Computed values

At the WC level, ordered Cd0.5Hg0.5S0.25Se0.75 [Pm, no. 6] (remark: doubtful: it includes the strain energy of another functional's geometry) shows an energy of mixing from Cd4SSe3 and Hg4SSe3 in the Pm structure of 3.363 meV/atom.